| Compound | Symmetry | System | Functional | Distance from the Al atom to its nearest neighbour, Te (charge 0) [Å] | Displacement of the Al atom from the lattice site (charge 0) [Å] |
|---|---|---|---|---|---|
| BiSbTe3 | P2/m, no. 10 | Al dopant on a Sb site (AlSb), alloy with ordered site occupancies | HSE | 2.80 | 0.17 |